Calculated properties

With r²SCAN+rVV10, we obtain for the 119Sn Mössbauer spectrum of La2 Se5 Sn1 (space group #55) an isomer shift against CaSnO3 or SnO2 (Sn) of 1.66 mm/s, a quadrupole splitting (Sn) of -0.20 mm/s, a field gradient Vzz (Sn) of 2.39 ×10²¹ V/m² and a field gradient's asymmetry (Sn) of 0.40.
Calculations on the 119Sn Mössbauer spectrum of Ga4 Sn3 Sr11 (space group #225) with DFT (r2SCAN) yield an isomer shift against CaSnO3 or SnO2 (Sn) of 1.87 mm/s, a quadrupole splitting (Sn) of -0.56 mm/s, a field gradient Vzz (Sn) of 6.70 ×10²¹ V/m² and a field gradient's asymmetry (Sn) of 0.00.
Calculations on the 119Sn Mössbauer spectrum of As2 S3 Sc6 Sn1 (space group #12) with DFT (r2SCAN) yield an isomer shift against CaSnO3 or SnO2 (Sn) of 1.99 mm/s, a quadrupole splitting (Sn) of -0.72 mm/s, a field gradient Vzz (Sn) of 8.33 ×10²¹ V/m² and a field gradient's asymmetry (Sn) of 0.48.
Calculations on the 119Sn Mössbauer spectrum of Cl6 H12 N4 Pt1 Sn1 (space group #64) with r²SCAN+rVV10 yield an isomer shift against CaSnO3 or SnO2 (Sn) of 0.68 mm/s, a quadrupole splitting (Sn) of 0.26 mm/s, a field gradient Vzz (Sn) of -3.14 ×10²¹ V/m² and a field gradient's asymmetry (Sn) of 0.09.
Calculations on the 119Sn Mössbauer spectrum of C2 Mg1 O6 Sn1 (space group #148) with DFT (r2SCAN) yield an isomer shift against CaSnO3 or SnO2 (Sn) of 4.60 mm/s, a quadrupole splitting (Sn) of 0.24 mm/s, a field gradient Vzz (Sn) of -2.87 ×10²¹ V/m² and a field gradient's asymmetry (Sn) of 0.00.
With DFT (r2SCAN), we obtain for the 119Sn Mössbauer spectrum of Hf2 Sn1 (space group #62) an isomer shift against CaSnO3 or SnO2 (Sn) of 1.57 mm/s, a quadrupole splitting (Sn) of -0.60 mm/s, a field gradient Vzz (Sn) of 7.06 ×10²¹ V/m² and a field gradient's asymmetry (Sn) of 0.42.
With r²SCAN+rVV10, we obtain for the 119Sn Mössbauer spectrum of As1 Au1 Ge1 Sn1 (space group #160) an isomer shift against CaSnO3 or SnO2 (Sn) of 2.48 mm/s, a quadrupole splitting (Sn) of -0.31 mm/s, a field gradient Vzz (Sn) of 3.69 ×10²¹ V/m² and a field gradient's asymmetry (Sn) of 0.00.
Calculations on the 119Sn Mössbauer spectrum of Hf5 N1 Sn3 (space group #193) with DFT (r2SCAN) yield an isomer shift against CaSnO3 or SnO2 (Sn) of 1.62 mm/s, a quadrupole splitting (Sn) of 1.35 mm/s, a field gradient Vzz (Sn) of -14.9 ×10²¹ V/m² and a field gradient's asymmetry (Sn) of 0.77.
Calculations on the 119Sn Mössbauer spectrum of Sb1 Se6 Sn2 (space group #12) with r²SCAN+rVV10 yield an isomer shift against CaSnO3 or SnO2 (Sn) of 1.43 mm/s, a quadrupole splitting (Sn) of -0.08 mm/s, a field gradient Vzz (Sn) of 0.93 ×10²¹ V/m² and a field gradient's asymmetry (Sn) of 0.14.
With DFT (r2SCAN), we obtain for the 119Sn Mössbauer spectrum of Co1 Sn1 Y4 (space group #15) an isomer shift against CaSnO3 or SnO2 (Sn) of 1.79 mm/s, a quadrupole splitting (Sn) of -1.04 mm/s, a field gradient Vzz (Sn) of 12.5 ×10²¹ V/m² and a field gradient's asymmetry (Sn) of 0.06.
Calculations on the 119Sn Mössbauer spectrum of Ca1 In1 Sn1 (space group #14) with DFT (r2SCAN) yield an isomer shift against CaSnO3 or SnO2 (Sn) of 2.09 mm/s, a quadrupole splitting (Sn) of -0.94 mm/s, a field gradient Vzz (Sn) of 10.7 ×10²¹ V/m² and a field gradient's asymmetry (Sn) of 0.65.
With DFT (r2SCAN), we obtain for the 119Sn Mössbauer spectrum of Au4In2SnSb (space group Fmmm) an isomer shift against CaSnO3 or SnO2 (Sn) of 2.33 mm/s, a quadrupole splitting (Sn) of -0.48 mm/s, a field gradient Vzz (Sn) of 5.56 ×10²¹ V/m² and a field gradient's asymmetry (Sn) of 0.55.